Simulation summary

PtCu4 (space group I4/m), (001) surface, 5.5 Å film by SOGGA (remark: doubtful: the k-mesh, or the interpolation on it, may be too coarse) -> work function 4.96 eV
tetragonal ordered W0.1Mo0.9 (space group P4/mmm), (110)-oriented surface, 4.4 Å thick film by r²SCAN -> work function 4.46 eV
Hf4ZrC5 (space group I4/m), (110) surface, 20.7 Å film by HSEsol -> work function 3.98 eV
ScZr2Zn6, (10-10) thin film, approximately 13 Å in thickness, {11-20}-oriented with respect to the parent hexagonal axes by GGA-PBEsol -> work function 4.44 eV